Simulation summary

We ran RPBE//rev-vdW-DF2 on the reaction RhCp(CO)2* → RhCp(CO)* + CO* on Rh(111) precovered with 7.6 CO per nm² (1.57 nm² cell) and found that its reaction barrier measured from the adsorbed reactant is 0.03 eV, its E_TS relative to the gas-phase reactant is -0.03 eV and its ΔE_a,app (covered − clean), with gas-phase reference states is 1.35 eV.